formula; symmetry; case; method; remark; result
hydroxylated anatase TiO₂ (001) facet with 4.7 singly coordinated OH groups per nm²; -; "surface O atom (bonded to 2 Ti, and to Ti of the adsorbate; 1.1 Å below the adsorbate-free surface's top heavy atom) beside the adsorbed product of the step O-H* + Ti(OMe)4 → O-Ti(OMe)3* + MeOH, coverage 0.78 × 10¹⁴ cm⁻²"; r²SCAN+rVV10; "the real surface's full reconstruction is left out; the product may have lower forms"; "min. O-Ti bond distance 1.96 Å; longest O–Ti bond length 2.37 Å; O–Ti bond length to the adsorbate 1.88 Å"
amorphous multicomponent oxide with In, Ga and Zn cations in a mole ratio of 2:3:1; -; O atom (bonded to 2 In and 1 Ga at 1.82 to 2.17 Å), defect-free quenched configuration #3; r²SCAN; "such values missed their lab check; a learned potential made the glass"; "¹⁷O quadrupolar coupling constant C_Q 4.52 MHz; η (EFG) 0.58"
α-In₂Se₃-like In₂S₃ homobilayer in AcBbA BcCaB registry (bottom layer tetrahedral side up, top layer tetrahedral side down); -; ε_xx = ε_yy = -2%, atomic planes listed from the bottom, A/B/C for anions and a/b/c for cations; optB86b-vdW; "not checked against measurements; a layer's own planes slip at some shifts, so it may keep its form only by symmetry"; "vdW gap d_vdW (atomic plane to atomic plane) 2.999 Å; electrostatic potential jump from the vacuum below to the vacuum above 0.3 mV; interlayer C-mode frequency (rigid-layer approximation) 13.8 1/cm; layer-breathing mode (LBM) frequency for rigid layers 24.9 1/cm; mean on-site electrostatic potential of the top layer with respect to that of the bottom layer 0.3 mV"
rearranged configuration of a-Ta₂O₅ with surface OH after HCl adsorption at 0.8 molecules/nm²; -; 1.27 nm^2 surface supercell; r²SCAN+rVV10; "from a provisional projection; one patch of a glass that a learned potential made; the starting surface has a lower form"; "baseline mean ICOHP per surviving Ta–O back bond, prior to modification, surface Ta that goes on to bond 1 added Cl -6.71 eV; bond-averaged ICOHP for intact back bonds from surface Ta with 1 added Cl to neighboring O, after modification -5.87 eV"
alpha-cristobalite SiO₂ (101) surface carrying 4.9 × 10¹⁴ single silanols/cm²; -; "band of the bend of OH bonded to Si (the highest in wavenumber of 3 such; one mode per cell) at the reacting site before the step Mg-O-H* + HfCl4 → Mg-O-HfCl3* + HCl (earlier: MgCp2 binds at O-H and loses Cp as CpH, then H2O replaces the grafted group's Cp with OH, releasing CpH), supercell cross-section 1.6 nm²"; rev-vdW-DF2; "not checked against measurements; other bonds also changed, which the equation doesn't show"; infrared band strength per cell for out-of-plane polarisation 58 km/mol
HF₂⁻-induced rupture of the Si–Si bond in the model silicon cluster SiH₃-SiH₃ in water; -; explicit solvation by 4 further H2O, 1 mol dm⁻³ etchant, by an associative mechanism; ωB97M-V/SMD//B3LYP-D4; "this method missed its lab check; no saddle was found, so a constrained structure stands in for it"; G_rel of the second TS (Si–Si bond rupture, 25 °C, zero at the isolated reactants) 90.5 kJ mol⁻¹
gaseous TiF2(NMe2); -; name: (dimethylamido)difluorotitanium; CCSD(T)//ωB97X-D3(BJ); "not checked against measurements; this method's vertical and adiabatic electronic energies are in an impossible order, so at least one is poor"; vertical EA 0.45 eV
bare AlN(10-10); -; ordered monolayer of the sulfonic acid C6H6O3S (R-SO3H → RSO3* + H*, R = phenyl, H* on a surface anion), 2.59 molecules per nm², 2 per cell; optB88-vdW on rev-vdW-DF2 geometries; "this kind of calculation missed its lab check; such changes were mostly too negative"; work function change upon coating (vacuum level shift, no band bending) -0.96 eV
HfB₂; P6/mmm, #191; H bound to the B vacancy, H neighboring 1 B, incl. B vacancy formation, μ_H from H₂(g), μ_B from pure B; r²SCAN; not checked against measurements; "E_sol (no ZPE) 2.68 eV; dissolution energy including zero-point vibrational energy 2.73 eV"
amorphous indium-zinc oxide (5:1 In:Zn); -; "O atom (bonded to 2 In and 1 Zn; to 3 In without the defect; 1.56 Å from the defect) at interstitial H (charge -1; as a hydroxyl; nearest metals In at 2.6 Å, In at 2.7 Å, In at 2.7 Å, In at 3.0 Å and In at 3.1 Å)"; r²SCAN; "such values missed their lab check; a learned potential made the glass; it may ionize in a larger cell; metals trap two of the electrons, and in HSE06 such forms are almost never as stable as charge +1; includes a lasting rearrangement of the glass"; "¹⁷O quadrupolar coupling constant C_Q 1.77 MHz; η (EFG) 0.35"
HfZrO4; Pc; La on Zr's site next to W on Hf's site, polar orthorhombic phase, Hf and Zr in alternate (001) planes, charge -3, spin 1, about C1 symmetry, nucleus: O with 1 Hf at 2.02 Å, 1 W at 2.10 Å and 1 La at 2.40 Å, 2.1 Å from the atom with the most spin; HSE06; -; "isotropic part of the ¹⁷O hyperfine tensor -0.58 MHz; anisotropic part b of the ¹⁷O hyperfine interaction (A∥ = a_iso + 2b) 2.39 MHz; spin-up minus spin-down electron count in the atom's Voronoi cell 0.085 electrons; integrated p spin density inside the atomic PAW sphere 0.025 electrons"
nitrogen substituting for oxygen near the interface of amorphous SiO₂ on amorphous InGaZnO₄; -; 1.3 Å into the amorphous InGaZnO4 from interface 1, at a site bonded to 1 Ga + 2 In, Fermi level at the VBM of amorphous InGaZnO4, against N2 molecules and O2 molecules; HISS; "one site in one model; includes a wider rearrangement of the stack; not converged with the cell's size; not checked against measurements"; "formation energy, charge state +3 -1.73 eV; formation energy, charge state +2 0.79 eV"
Si3N4 on the polar faces of Al0.25Ga0.75N; -; "N atom (bonded to 1 H at 1.02 Å, 1 Si at 1.71 Å and 1 Ga at 1.89 Å; 3.9 Å from the defect's centre; 1.2 Å into the amorphous Si3N4 from the interface at the metal face (0001) of Al0.25Ga0.75N) at interstitial H (charge -1; 0.9 Å into the amorphous Si3N4 from the interface at the metal face (0001) of Al0.25Ga0.75N) in a stack"; r²SCAN ΔSCF on HSE06 geometries; "atoms' shifts narrowly missed their lab check; one small model of the interface; a bond of the stack has broken"; N 1s core-level shift relative to the same atom in the defect-free structure -2.88 eV
amorphous indium-gallium oxide (1:1 In:Ga); -; "O atom (bonded to 2 In and 1 Ga; 3.98 Å from the defect) at an O vacancy holding one H (charge -1; as H on metal; the missing O was bonded to 1 In and 2 Ga; nearest metals Ga at 1.6 Å, Ga at 1.6 Å, In at 2.3 Å, In at 3.4 Å and Ga at 3.6 Å)"; HSE06 on r²SCAN geometries; "such values missed their lab check; a learned potential made the glass; metals trap two of the electrons, and in HSE06 such forms are almost never as stable as charge +1"; ¹⁷O quadrupolar coupling constant C_Q 6.11 MHz
interstitial H near the interface of HfO2 on GaN(0001); -; 2.4 Å into the GaN from interface 2, the N face, (000-1), of GaN against HfO2, bonded to 1 N at charge +1, bonded to 3 Ga at charge -1; TASK; "one site in one model; shallow levels aren't counted; its depth differs with its charge"; "thermodynamically stable charge state for E_F at the GaN valence band maximum 1 e; q (E_F at GaN CBM) -1 e"
thermal atomic layer deposition of W on W(110) from W(CH₃)₆ and H₂O₂, with W(CH₃)₆ dosed first; -; doses: 10 Pa for 2 s then 100 Pa for 10 s, with 5 s purges; a mean-field microkinetic model on rev-vdW-DF2 (worse than guessing on published processes); "this model missed its lab check; the model has no sink for the precursor's carbon, so any that stays limits growth; saturation is unsure, as dense layers rebuild the surface; self-limited growth"; "net W growth per cycle at 200 °C 2.3 atoms/nm²; net W growth per cycle at 300 °C 2.2 atoms/nm²; net W growth per cycle at 400 °C 2.4 atoms/nm²"
amorphous In-Ga-Zn oxide (In:Ga:Zn = 3:1:2); -; "O atom (neighbours Ga at 1.93 Å (which has 4 O), Zn at 1.98 Å (4 O), In at 2.27 Å (5 O), In at 2.31 Å (6 O); 2.77 Å from the defect) at an O vacancy (charge +2; the missing O was bonded to 2 In, 1 Ga and 1 Zn; nearest metals In at 1.9 Å, Ga at 2.0 Å, In at 2.6 Å, In at 2.9 Å and Zn at 3.2 Å), 1 eV broadening, energy scale calibrated to ZnO's measured peak"; LAK with a full core hole on r²SCAN geometries; "not checked against measurements; a learned potential made the glass; includes a lasting rearrangement of the glass"; "O K-edge absorption intensity at the top of peak 1 of 2 (as a cross section) 1.05 Mb; O K-edge XAS intensity at the top of peak 2 of 2 (as a cross section) 1.00 Mb"
interstitial H near the interface of Al2O3 on cation-terminated In0.5Ga0.5As(001); -; 0.1 Å into the amorphous Al2O3 from interface 1, the upper cation-terminated (001) face of In0.5Ga0.5As against Al2O3, bonded to 1 O at charge +1, bonded to 1 O at charge -1; TASK; "one site in one model; one charge is only metastable; the H stays a proton, with its electrons on the stack's own atoms; the same calculation in HSE06 missed its lab check"; "thermodynamic charge transition level ε(+1/0) referenced to the In₀.₅Ga₀.₅As valence band maximum 1.11 eV; thermodynamic charge transition level ε(+1/-1) referenced to the In₀.₅Ga₀.₅As valence band maximum 0.97 eV; thermodynamic charge transition level ε(0/-1) referenced to the In₀.₅Ga₀.₅As valence band maximum 0.84 eV"
o-HfO₂; Pca2₁, #29; complex of a H interstitial defect and Hf-site Ti, charge -3, spin 1, about C1 symmetry, nucleus: O with 3 Hf at 2.04 to 2.32 Å, 1 H at 2.15 Å and 1 Ti at 2.25 Å, 2.25 Å from the atom with the most spin; PBEsol on HSE06 geometries; the electron may be partly the host's own; "isotropic part of the ¹⁷O hyperfine tensor 2.40 MHz; anisotropic part b of the ¹⁷O hyperfine interaction (A∥ = a_iso + 2b) -0.67 MHz; ¹⁷O quadrupolar coupling constant C_Q 0.64 MHz; spin-up minus spin-down electron count in the atom's Voronoi cell 0.029 electrons"
V-doped Ge (Fd-3m, 3.12 at.% substitutional V, 1.4×10²¹ cm⁻³); -; periodic neutral impurities, r2SCAN lattice of the undoped host, spin-orbit coupling neglected, conduction band minimum taken at the L point; r²SCAN; not checked against measurements; "centroid of the minority-spin V d resonance in the conduction band, measured from the valence band maximum 2.28 eV; minority-spin V d resonant band minimum in the conduction band relative to the VBM 1.16 eV; E_top of the minority-spin V d conduction-band level − E_VBM 3.56 eV; occupancy of the minority-spin V d level in the conduction band 0.0 %; share on V of the minority-spin V d level in the conduction band 36 %"
shorted capacitor of tetragonal (P4mm) PbTiO₃ (001) on SrO-ended SrRuO₃(001) and under Al(001); -; 17-cation-plane film with TiO₂ terminations, cubic-perovskite SrRuO₃ and fcc Al matched to the film in-plane lattice, sharp interfaces, single domain, P pointing toward the bottom interface, planes counted from the top; r²SCAN+rVV10; "not checked against measurements; an electrode reconstructed"; "out-of-plane polar cation–anion displacement δ_z in cation plane 13 0.31 Å; out-of-plane polar cation–anion displacement δ_z in cation plane 14 0.40 Å; out-of-plane polar cation–anion displacement δ_z in cation plane 15 0.28 Å; out-of-plane polar cation–anion displacement δ_z in cation plane 16 0.34 Å; out-of-plane polar cation–anion displacement δ_z in cation plane 17 0.21 Å"
Si₂Cl₆(ads) → SiCl₂SiCl₃(ads) + Cl(ads) on Si-terminated NiSi₂(111), CH₂CHCH₂-precovered at 5.2 nm⁻²; -; cell cross-section 1.15 nm^2; harmonic transition-state theory on r²SCAN+rVV10//rev-vdW-DF2; "the same calculation in rev-vdW-DF2 missed its lab check on clean surfaces' barriers; the layer has a lower arrangement that the search missed; the surface itself rearranges; the search may have missed a lower arrangement of the layer; the barrier may be too low, as DFT didn't follow the whole path; may be too fast, as any rise to the separated fragments isn't counted"; log10 of the reactive uptake coefficient at 300 °C, excluding site blocking by the layer -20.1
elementary step CHCHCHCHCH* + O* → CHCHCCHCH* + OH* on Ir(100); -; -; harmonic transition-state theory on rev-vdW-DF2; "this method missed its lab check on barriers; a lower path, on which other bonds change too, may exist"; "log10 of the forward rate coefficient in s⁻¹ per surface site at 200 °C, for unit coverages of the reactants -1.1; log10 of the forward rate coefficient in s⁻¹ per surface site at 300 °C, for unit coverages of the reactants 1.4; log10 of the forward rate coefficient in s⁻¹ per surface site at 400 °C, for unit coverages of the reactants 3.1; log10 of the site-normalized backward rate constant in s⁻¹ at unit coverages, 300 °C -6.3"
AlH3(N(CH3)3) adsorbed on Al-terminated RuAl(100) precovered with 2.5 (EtCp) per nm²; -; cell cross-section 1.61 nm^2; r²SCAN+rVV10//rev-vdW-DF2; "the same calculation in rev-vdW-DF2 missed its lab check on clean surfaces; the layer rearranges into a higher form than its reference, and a lower one may exist; the search may have missed a lower arrangement of the layer; the clean surface's cell may differ in width"; E_ads − E_ads(clean surface), positive if weaker 0.48 eV